Compound  Symmetry  Theory  Refractive index n along [010] at λ = 589 nm  RI at 589 nm (along a)  RI (λ = 589 nm, ⊥ ab plane)
monoclinic Bi<sub>3</sub>AsS<sub>3</sub>  P2<sub>1</sub>/m, #11  r2SCAN+rVV10 shifted to the HSE06 gap  4.12  4.52  5.11